Simulation summary

crystal  symmetry  theory  remark  result
Ti3MoCo3Al  P-6m2, hexagonal  DFT (r2SCAN)  -  mean density of states in a window of roughly ±0.2 eV centred on E_F 0.852 states/eV per atom
MgBePb2P4  I-4, tetragonal  MS0  doubtful  effective mass of electrons 0.23 mₑ